First-principles data

[r2SCAN ΔSCF] α-Al2O3 (R-3c), defect pair of a vacant Al site and a Ga-on-Al substitution (Va_Al–Ga_Al), charge -3, atom: O with 3 Al at 1.76 to 1.85 Å, 2.1 Å from the defect (remark: such values missed their lab check): O 1s core-level binding energy shift from the defect-free crystal = -2.01 eV, O 1s initial-state CLS vs. defect-free bulk = -2.21 eV, final-state relaxation contribution to the O 1s BE shift from the perfect-lattice value = 0.20 eV
[transition-state theory on HSE06-D3(BJ)//r2SCAN+rVV10] dimerized (100) face of Si0.5Ge0.5 (2×1 reconstruction, every dimer atom singly H-terminated), reaction Si-H* + HfCl4 → Si-Cl* + HfHCl3, 1.22 nm² cell, gas at 10 Pa (remark: r2SCAN+rVV10 missed its lab check on sticking probabilities; one random arrangement of the alloy): Arrhenius activation energy of the surface reaction starting from the adsorbed state at 250 °C = 1.12 eV, log10 of the first-order rate constant for reaction of the adsorbed species, in s⁻¹, at 250 °C = 1.2, log10 kr (reverse reaction, kr in s⁻¹) at 250 °C = 10.9, base-10 logarithm of the reactive sticking coefficient, 250 °C = -9.4
[RPBE//rev-vdW-DF2] CH3CH(ads) → CH2CH(ads) + H(ads) on Ni-terminated δ-Ni2Si(100) (axes b < a < c): transition-state energy relative to the adsorbed reactant = 0.42 eV
[r2SCAN-D4//ωB97X-D3(BJ)] gaseous Mo(C6H6)(CO)2⁺, doublet, cation of: (benzene)dicarbonylmolybdenum: quartet-state electronic energy with respect to the doublet state = 0.29 eV
[rev-vdW-DF2//r2SCAN+rVV10] clean Si(001)-2×1, with one Sb atom just under the site, reaction SiH3CH3(g) → SiH2CH3* + H* (dissociative adsorption) at the two atoms of one dimer (bare Si and bare Si), 2.36 nm² cell (remark: not checked against measurements): E_ads before reaction (negative = bound) = -0.46 eV, energy of reaction, from isolated reactants to product = -1.90 eV
[r2SCAN-D4//ωB97X-D3(BJ)] gas-phase reaction MoCl5 + Si(OH)(OSiH3)3 → Mo(OH)Cl4 + SiCl(OSiH3)3, second reactant: a molecular model of a lone silanol; surface modeled: silica (remark: not checked against measurements): enthalpy of reaction at 298 K = 4.0 kJ mol⁻¹
[optB86b-vdW] a 4-layer stack of InSe in AbbA BccB CbbC BaaB stacking, sites lettered from the bottom, anions in capitals (remark: not checked against measurements): difference in mean electrostatic potential at the atomic sites (layer 2 minus layer 1, counted from the bottom) = 8.5 mV, difference in mean electrostatic potential at the atomic sites (layer 3 minus layer 2, counted from the bottom) = 2.7 mV, difference in mean electrostatic potential at the atomic sites (layer 4 minus layer 3, counted from the bottom) = -26.6 mV
[r2SCAN on HSE06 geometries] monoclinic GaInO4Zn (P2/m), Au-on-Ga substitution (Au_Ga), Ga and Zn ordered in rows, charge +1, spin 1/2, about Cs symmetry, nucleus: Au with 5 O at 1.98 to 2.24 Å, part of the defect, 2.24 Å from the atom with the most spin (remark: transition-metal guests' couplings missed their lab check; the orbital term is left out, and may be large): isotropic hyperfine parameter a for ¹⁹⁷Au = 17.5 MHz, dipolar part T of the ¹⁹⁷Au hyperfine coupling (A∥ = a_iso + 2T) = 12.1 MHz
[r²SCAN] V_O–F complex near the a-Al2O3/a-InGaZn4O7 interface, 0.1 Å into the amorphous Al2O3 from interface 1 (remark: one site in one model; a nearby site is lower; a lower state of another sort isn't counted; a lower structure may be missing; not checked against measurements): Eb(F) at EF = EV of a-InGaZn4O7 (vs. free F atom, Eb > 0 means bound) = 4.48 eV, dissociation energy for release of a free F atom, EF at midgap of a-InGaZn4O7 = 5.14 eV, energy gain on capture of a free F atom (positive if bound), Fermi level at the a-InGaZn4O7 conduction band minimum = 5.80 eV
[r2SCAN on r2SCAN+rVV10 geometries] fully oxygen-covered TiN(111), with the O adatoms extending the N sublattice and a third of them carrying H, intact adsorbed HfI4, coverage 1.08 per nm² (remark: an idealized termination): work function after adsorption = 5.47 eV
[HSE06 on r2SCAN geometries] a-In–Ga–Zn–O with cation ratio In:Ga:Zn = 2:1:1, O atom (bonded to 2 In and 2 Ga; 3.18 Å from the defect) at interstitial H (charge +1; as a hydroxyl; nearest metals In at 2.6 Å, In at 2.8 Å, Ga at 2.8 Å, In at 2.9 Å and Ga at 3.1 Å) (remark: such values missed their lab check; a learned potential made the glass): ¹⁷O quadrupolar coupling constant C_Q = 2.37 MHz
[ωB97M-V/SMD//B3LYP-D4] aqueous oxidation of the Si-Si bond of SiH2(OH)-SiH2CH3 (a cluster model of carbon-doped silicon) by H2O2, 3 further explicit waters, etchant at 1 mol/L, multistep oxidation (remark: this method missed its lab check): free energy of the pre-reaction complex with respect to the isolated reactants at 25 °C = 25.7 kJ mol⁻¹, Gibbs free energy of the first transition state (Si-O bond formation and 2 H transfers) relative to the separated reactants at 25 °C = 87.1 kJ mol⁻¹, Gibbs energy of the addition intermediate at 25 °C measured from the isolated reactants = 86.3 kJ mol⁻¹, ΔG‡ of TS2 for Si–O formation with Si–Si cleavage, O–O cleavage and H transfer at 25 °C, measured from the separated reactants = 114.0 kJ mol⁻¹, relative Gibbs energy of the post-reaction complex (25 °C, separated reactants as zero) = -529.7 kJ mol⁻¹
[optB88-vdW//rev-vdW-DF2] cyclo[C(CHCH3)CHCHCHCH] adsorbed on Mo(110) (remark: the same calculation in rev-vdW-DF2 missed its lab check on binding energies): Gibbs free energy change on adsorption (harmonic) at 200 °C and 10 Pa = -2.13 eV, Gibbs free energy change on adsorption (harmonic) at 300 °C and 10 Pa = -1.83 eV, Gibbs free energy change on adsorption (harmonic) at 400 °C and 10 Pa = -1.53 eV
[HSE06 + Boltzmann transport with a constant mean free path] tetragonal As2CuY (P4/nmm), r2SCAN structure (remark: the same calculation in r2SCAN missed its lab check; the mean Hall coefficient's sign depends on the scattering that is assumed; so anisotropic that a polycrystal's value can lie far from the mean; numerically unsure, as it hardly conducts in one direction): low-field ordinary Hall constant at 295 K for a field applied along the a direction (positive if hole-like) = -0.571 ×10⁻¹⁰ m³/C, ordinary Hall coefficient R0 in the low-field limit (T = 295 K, H ∥ c, negative for electrons) = 2.35 ×10⁻¹⁰ m³/C, ordinary RH at 295 K (low-field limit, directional average, negative if electron-like) = 0.404 ×10⁻¹⁰ m³/C
[LAK on r2SCAN geometries] amorphous Ga2O3, O atom (bonded to 4 Ga; 3.18 Å from the defect) at an O vacancy (charge +2; the missing O was bonded to 2 Ga; nearest metals Ga at 2.4 Å, Ga at 2.7 Å, Ga at 3.0 Å, Ga at 3.3 Å and Ga at 3.5 Å) (remark: such values missed their lab check; a learned potential made the glass): ¹⁷O quadrupolar coupling constant C_Q = -3.18 MHz
[r2SCAN molecular dynamics] pristine tungsten (100) surface, one impact of a neutral 15 eV He atom, incident along the normal, on a line that passes 1.45 Å from W at the top and 1.35 Å from W 1.5 Å below the top, slab at 0 K, depths below the host's highest atom, negative above it (remark: one trajectory, not a mean): depth z of the projectile 0.5 fs into the simulation = -3.17 angstrom, depth z of the projectile 2.9 fs into the simulation = -2.52 angstrom, depth z of the projectile 5.3 fs into the simulation = -1.87 angstrom, depth z of the projectile 7.8 fs into the simulation = -1.22 angstrom, depth z of the projectile 10.4 fs into the simulation = -0.58 angstrom, depth z of the projectile 13.2 fs into the simulation = 0.06 angstrom
[RPBE//rev-vdW-DF2] surface reaction CH2NH2* → CHNH2* + H* on the Si-terminated PtSi(011) surface (axes b < a < c): transition-state energy relative to the adsorbed reactant = 1.18 eV
[ωB97M-V//r2SCAN+rVV10] hydroxylated α-cristobalite SiO2(101) surface with a single-silanol density of 4.9 OH/nm², etch step (*O)3SiF + HF(g) → (*O)2SiF2 + *OH (HF breaking the Si-O back bond, with a neighbouring group of the surface as the proton's relay), 1.63 nm² cell (remark: r2SCAN+rVV10 missed its lab check on barriers): activation energy from the adsorbed state = 1.90 eV, relative energy of the transition state, with the separated reactants as zero = 1.28 eV, activation energy of the reverse reaction = 1.00 eV
[r2SCAN-D4//ωB97X-D3(BJ)] gaseous SiBrI2, name: bromodiiodosilyl radical: AIE = 7.43 eV
[r2SCAN+rVV10] unsupported 8-cation-layer (110) slab cleaved from ferroelectric o-HfO2 (Pca21), polar axis c, with 3 HCl taken up on each face per 36 Å² cell (remark: not checked against measurements): tensile (+) or compressive (−) surface stress along the cell's 5.04 Å axis = -2.74 N/m, in-plane surface stress normal to the 5.04 Å lattice vector (positive = tensile) = -2.01 N/m, abs. shear surface stress (along the 5.04 Å cell axis) = 0.30 N/m
[RPBE on rescaled rev-vdW-DF2 geometries] As in place of one Ir atom 4.4 Å below the Al/Ir-terminated IrAl(110) surface (remark: the same calculation in rev-vdW-DF2 missed its lab check on pure metals): substitutional impurity formation energy (μ_As set by gaseous AsH3 minus 3/2 H2, μ_Ir by bulk solid Ir) = 3.13 eV
[ωB97M-V/C-PCM//B3LYP-D4] acidic Si-O hydrolysis of Si(OH)3-OHf(OH)3 (Hf silicate cluster) with H3O⁺(aq), 3 further explicit waters, etchant at 1 mol/L, associative path (remark: this method missed its lab check; the metal has fewer neighbors than in many solids, so may react far more easily than its film; the metal may hold too few waters; forms with a further bridge, which can be much lower, were left out): largest free energy barrier at 25 °C measured from the reactants or any preceding minimum = 75.4 kJ mol⁻¹, per-bond log10 TST rate (rate in s⁻¹) for 1 M etchant at T = 25 °C = -0.4
[r²SCAN] D022-Ga3Ti (I4/mmm) (remark: not checked against measurements): electron-phonon coupling constant λ = 0.232, transport electron-phonon coupling constant λtr along a = 0.258, c-axis transport electron–phonon coupling constant = 0.230, logarithmic mean phonon energy, ω_log = 18.8 meV
[RPBE//rev-vdW-DF2] HCHO–MoSi2(110) adsorption system (tetragonal substrate, molybdenum/silicon surface termination) (remark: the same calculation in rev-vdW-DF2 missed its lab check on binding energies): Gibbs free energy change on adsorption (harmonic) at 200 °C and 10 Pa = 0.26 eV, Gibbs free energy change on adsorption (harmonic) at 300 °C and 10 Pa = 0.53 eV, Gibbs free energy change on adsorption (harmonic) at 400 °C and 10 Pa = 0.79 eV